Simulation summary

amorphous HfO2 on amorphous InGaZnO4, Zn atom (bonded to 4 O at 1.93 to 2.19 Å; 0.1 Å into the amorphous HfO2 from the interface) in a stack / PBEsol ΔSCF on HSE06 geometries (remark: atoms' shifts narrowly missed their lab check; one small model of the interface; the band offset between the layers probably has the wrong sign) / ΔEB(Zn 2p) referenced to the average line position inside the a-InGaZnO₄ layer -0.58 eV / initial-state component of the zinc 2p chemical shift from the mean peak position inside the amorphous InGaZnO₄ -0.54 eV / final-state (relaxation) component of the Zn 2p chemical shift referenced to the mean peak position inside the amorphous InGaZnO₄ -0.04 eV
gaseous As2, name: diarsenic / binary-encounter-Bethe (BEB) theory on Hartree-Fock orbitals with an ωB97M-V threshold (remark: not checked against measurements) / total electron impact ionisation cross-section at 70 eV 8.32 Å² / total electron impact ionisation cross-section at 100 eV 7.45 Å² / total electron impact ionisation cross-section at 200 eV 5.27 Å² / total electron impact ionisation cross-section at 500 eV 2.83 Å² / total electron impact ionisation cross-section at 1000 eV 1.65 Å²
extra Te atom at an interstitial site inside free-standing monolayer GaTe / rev-vdW-DF2 / stable defect charge q (EF = midgap) 0.00 e
non-crystalline SiO₂ with 4.1 surface OH groups per square nanometer, H2 adsorbed on a full inhibitor layer of bis(dimethylamino)dimethylsilane (bound by SiMe2(NMe2)2 + H* → SiC4H12N* + C2H7N; 2.1 per nm²), 1.45 nm² of surface per supercell / r²SCAN+rVV10 (remark: one patch of a glass that a learned potential made; the slab has a lower form) / d(H_ads–O_surf), shortest 2.65 Å / Q_Bader(adsorbate) 0.00 e
interstitial O in a stack of monoclinic HfO2(010) between Mo(110) electrodes, 9.8 Å from the electrode's outer plane at interface 1, in the monoclinic HfO2, 9.4×10¹³ per cm² / r2SCAN (remark: one site in one model; the defect moves or rebonds away from this site) / equilibrium defect charge state at the electrode's Fermi level -2 e / Bader electron transfer from the defect to the electrode -0.51 / Bader charge of the O atom -1.32 e / d(O–Hf), shortest bond of the O atom 2.03 Å
wurtzite AlN, Mo_Al defect, defects of charge +3 at 1×10²⁰ cm⁻³, no scattering by free electrons or holes, mean over crystal directions / r²SCAN + T-matrix and Boltzmann transport (remark: this method missed its lab check on dopants that give free carriers; the defect's scattering is probably a little low) / lattice thermal conductivity κL at room temperature including only the force-constant perturbation of the defect 204 W m-1 K-1
amorphous InGaZnO4, In atom (with a share of the trapped electrons; neighbours O at 2.12, 2.14, 2.27 and 2.44 Å; nearest metal In at 2.81 Å; 1.73 Å from the defect) at an O vacancy (charge 0; the missing O was bonded to 2 In and 1 Zn; nearest metals In at 1.7 Å, In at 2.0 Å, Zn at 2.6 Å, Ga at 3.4 Å and Ga at 3.7 Å) / r2SCAN (remark: such values missed their lab check, which had only other elements; a learned potential made the glass) / ¹¹⁵In NQCC (C_Q) -357 MHz / asymmetry parameter η of the electric field gradient tensor 0.31
the gas-phase reaction Mo(OMe)6 + NH3 → Mo(NH2)(OMe)5 + MeOH / ωB97M-V//PBE0-D3(BJ) (remark: not checked against measurements) / reaction enthalpy at 298 K 47.6 kJ/mol / reaction free energy at 298 K and 1 bar 42 kJ/mol / reaction free energy at 500 K and 1 bar 37 kJ/mol / reaction free energy at 700 K and 1 bar 32 kJ/mol
organosilicate glass (SiCOH) with CH2 as a quarter of its bridges (modelled as Si32C16O48H32), reaction Si-O + NH3 → Si-NH2 + H-O of one molecule with one Si-O bond, at one 1.64 Å bond picked as typical, with the attacked Si bonded to 2 O and 2 C, and the leaving O to 2 Si at an angle of 131° to the bond / transition-state theory on r²SCAN+rVV10 (remark: not checked against measurements; the glass is a bond-switching model; rough, as the saddle's unstable mode wasn't resolved; no tunnelling or back reaction) / lg A at 25 °C (prefactor A in s⁻¹, incl. ZPVE contribution) 11.7 / log₁₀ k (k in s⁻¹, from the reactant complex, 400 °C) -5.7 / log₁₀ k_eff (effective rate per bond in s⁻¹, equilibrium with 1 bar gas, 400 °C) -10.7 / lg A at 400 °C (prefactor A in s⁻¹, incl. ZPVE contribution) 11.4 / log₁₀ k (k in s⁻¹, from the reactant complex, 900 °C) 1.5 / log₁₀ k_eff (effective rate per bond in s⁻¹, equilibrium with 1 bar gas, 900 °C) -3.8
tetragonal SrPd₂Si₂ (I4/mmm, no. 139), crystal structure from r2SCAN / r2SCAN / ρ₀λ product along a (constant mean free path approximation) 10.7 ×10⁻¹⁶ Ω m² / product of bulk resistivity and electron mean free path for current along c, with constant mean free path 11.9 ×10⁻¹⁶ Ω m² / resistivity-mean free path product ρλ in the constant-λ approximation (from the orientationally averaged conductivity) 11.0 ×10⁻¹⁶ Ω m²
half-Heusler MgPtSb (F-43m, no. 216), orientation-averaged, single crystal, diffuse surface scattering (p = 0) / r²SCAN + a Boltzmann size-effect model (remark: not checked against measurements; its bulk resistivity comes from a calculation that missed its lab check) / thin-film resistivity at 295 K and 5 nm thickness 22.5 μΩ-cm / thin-film resistivity at 295 K and 10 nm thickness 17.1 μΩ-cm / thin-film resistivity at 295 K and 20 nm thickness 14.3 μΩ-cm / thin-film resistivity at 295 K and 50 nm thickness 12.6 μΩ-cm
LaF₃(0001) surface, reaction La(HCOO)* + 2 F* → La vacancy + LaF2(HCOO)(g) at a top La atom (originally bonded to 9 F), periodic surface cell, 1.33 nm² in area / r²SCAN+rVV10 (remark: not checked against measurements) / desorption energy (E_des) of the etch product 6.12 eV
hexagonal GaN, v_Ga–La_Ga center, in the lowest-energy configuration along its migration path / PBEsol (remark: a rival form or path lies close; not checked against measurements) / lowest principal elastic dipole moment at charge -3 and EF = Ev (positive sign: defect expands the lattice) 2.5 eV / intermediate principal double-force moment of the defect (elastic dipole, positive = expansive), charge -3, Fermi level at the top of the valence band 24.1 eV / elastic dipole tensor, max. principal value (q = -3, EF at VBM, > 0 for expansion) 28.3 eV
unsupported 8-cation-layer Hf₀.₅Zr₀.₅O₂ (111) slab cleaved from the monoclinic P21/c phase, alternating Hf and Zr planes, 4 O per surface per 49 Å² cell replaced by 2 F each / r²SCAN+rVV10 (remark: not checked against measurements) / average nearest-neighbour bond length in cation plane 7 starting from the higher-vacuum-level face 2.135 Å / average nearest-neighbour bond length in cation plane 8 starting from the higher-vacuum-level face 2.094 Å
gaseous La(iPrCp), name: (isopropylcyclopentadienyl)lanthanum / r²SCAN-D4//ωB97X-D3(BJ) (remark: a ground state's spin is unsure) / singlet–triplet splitting ΔEST (triplet minus singlet, no ZPE) -0.03 eV
CH₃CH₂CH₂* dissociation to CH₃CHCH₂* + H* at the (0001) surface of cobalt / harmonic transition-state theory on r²SCAN+rVV10//rev-vdW-DF2 (remark: the same calculation in rev-vdW-DF2 missed its lab check on barriers) / log10 of the forward rate constant in s⁻¹ at 200 °C 12.3 / log10 of the forward rate constant in s⁻¹ at 300 °C 12.4 / log10 of the forward rate constant in s⁻¹ at 400 °C 12.5 / log10 of the reverse reaction rate per site in s⁻¹ at unit coverages and 300 °C 8.4
diamond-cubic Ge (Fd-3m), As on Ge's site next to Si on Ge's site, at the measured lattice, charge +1 / r2SCAN / mean Bader charge on 3 Ge atoms at 3.0 Å from the defect centre -0.07 e / mean Bader charge on 3 Ge atoms at 3.1 Å from the defect centre 0.11 e / mean Bader charge on 7 Ge atoms at 4.2 Å from the defect centre 0.01 e / mean Bader charge on 3 Ge atoms at 5.0 Å from the defect centre 0.01 e / mean Bader charge on 3 Ge atoms at 5.1 Å from the defect centre 0.00 e
As replacing Si at the Σ11 (113)[1-10] STGB in fluorite-structure NiSi₂, on the most open Si site of the GB, 1 solute/0.72 nm² / r2SCAN (remark: not checked against measurements) / ΔE_seg from a substitutional site in bulk NiSi₂ (negative = attractive) -0.58 eV
Mo self-diffusion along the coincidence interface of Mo(110) with Ta-terminated WC-type TaN(0001), 15:14 heterointerface supercell, azimuthal angle 0.4°, misfit strain of 1.4% and -0.7% accommodated in TaN / r2SCAN (remark: this method missed its lab check; an idealized interface) / Em(V_Mo) along [-111] 1.37 eV / Em(V_Mo) along [1-12] 1.13 eV
Zn_Al defect near the interface between amorphous Al₂O₃ and the amorphous InGaZn₄O₇ beneath it, at a depth of 0.4 Å in amorphous InGaZn₄O₇ from interface 1, 5-fold coordinated by O / HSE06 (remark: one site in one model; the glass itself may hold the carrier; this method missed its lab check) / ε_vert(0→-1) − E_VBM(a-InGaZn₄O₇) 2.31 eV / E(q = -1, geometry of q = 0) − E(q = -1, relaxed geometry) 1.61 eV / configuration coordinate displacement ΔQ for the 0/-1 transition 4.0 amu^½ Å
OH adsorbed on Si(100)-(2×1), with one OH and one H on each dimer, and every OH on the same side of the row, coverage 0.85 per nm², intact / RPBE-D3//r²SCAN+rVV10 (remark: not checked against measurements; at best metastable, as a reacted form is lower in r2SCAN+rVV10; a bond of the surface opens) / binding energy to the surface (negative if bound) -2.54 eV
copper interstitial in amorphous Si₄O₅N₂, charge q = +1, average of all cells / HSE06 on r²SCAN geometries (remark: not checked against measurements; a learned potential made the glass) / ΔE‡ for 10 Å migration from the lowest-energy site 1.77 eV
single gas-phase pair of neutral Be atoms, zero of energy at infinitely separated atoms, lowest electronic state obtained / scalar-relativistic LDA (remark: not checked against measurements) / interaction energy ΔE_int at 2 Å -0.271 eV / interaction energy ΔE_int at 2.2 Å -0.505 eV
wurtzite AlN with Mg on 12.5% of the cation sites and Mo on 4.17% of the cation sites, stress-free, one quasi-random Al40Mg6Mo2N48 cell, uniform polarization reversal through the layered hexagonal structure / r²SCAN+rVV10 (remark: this method missed its lab check; real films switch at far lower fields) / homogeneous-switching coercive field from the path's steepest slope, forward 20.0 MV/cm / backward-switching intrinsic Ec, from the steepest gradient of the energy–polarization path 20.8 MV/cm